{"compound": "K4AgAuSbAs", "space_group": "Cm", "method": "DFT-PBEsol", "mean bond length at the Sb site for 2-fold coordination [Å]": 2.660, "mean bond length at the As site for 2-fold coordination [Å]": 2.509}
{"compound": "monoclinic K4AgAuSb2", "space_group": "#12", "method": "DFT-PBEsol", "mean bond length at the Sb site for 2-fold coordination [Å]": 2.664}